Calculated properties

Calculations on rhombohedral Y4Pd3 (#166) with DFT-r2SCAN yield a permittivity at 633 nm (ε1) of -3.8 and a permittivity at 633 nm (ε2) of 8.9.